Calculated properties

CdO6PtRh2 (Cmmm), neutral antisite Pt on the Rh sublattice, 30-atom cell, from the pure elements / optB88-vdW (remark: doubtful: it includes the strain energy of another functional's geometry) / defect formation energy 0.60 eV
ordered CuIn0.5Al0.5SSe (C2), neutral Cu vacancy (site 1 of 2), 32-atom cell, from the pure elements / r²SCAN / defect formation energy 0.65 eV
Ca6LaTe8 (I4/mmm), neutral Te vacancy (6-fold site), 30-atom cell, from the pure elements / r²SCAN / defect formation energy 1.72 eV
Si5Ge3Sn2 (Imm2), neutral Ge-on-Sn antisite (next to 2 Ge and 2 Si), 30-atom cell, from the pure elements / LDA (remark: doubtful: it includes the strain energy of another functional's geometry) / defect formation energy -0.20 eV
Hf3N8TaZr3 (R-3m), neutral antisite Ta on the Zr sublattice, 30-atom cell, from the pure elements / GGA-PBEsol / defect formation energy 1.65 eV
ordered Hf0.75Zr0.25Co (R-3m), neutral Co vacancy (next to 5 Hf and 3 Zr), 32-atom cell, from the pure elements / PET-OMat-S (machine-learned potential) / defect formation energy 1.13 eV
S8TaW3 (Imm2), neutral W vacancy (site 1 of 2), 24-atom cell, from the pure elements / rVV10 / defect formation energy 5.27 eV
CHf4N5Ti2 (P3m1), neutral N vacancy (site 1 of 5), 48-atom cell, from the pure elements / mBEEF (remark: doubtful: it includes the strain energy of another functional's geometry) / defect formation energy 2.96 eV
Ni3VZr2 (R-3m), neutral Zr vacancy, 24-atom cell, from the pure elements / r²SCAN / defect formation energy 1.65 eV
AuBrCa2O2 (R-3m), neutral antisite Au on the Br sublattice, 24-atom cell, from the pure elements / GGA-PBEsol / defect formation energy 3.43 eV
Cd3Hg2S4Te (Imm2), neutral Te-on-Hg antisite (next to 4 S), 30-atom cell, from the pure elements / LDA (remark: doubtful: it includes the strain energy of another functional's geometry) / defect formation energy 2.24 eV
ordered HfSnS2.5Se1.5 (P3m1), neutral Hf self-interstitial, 48-atom cell, from the pure elements / GGA-PBEsol (remark: doubtful: it includes the strain energy of another functional's geometry) / defect formation energy -1.28 eV